compound	symmetry	functional	average distance from the N site to the atoms in its nearest-neighbour shell [angstrom]
Ga4AlBN4Sb2	Cm	r2SCAN meta-GGA	1.908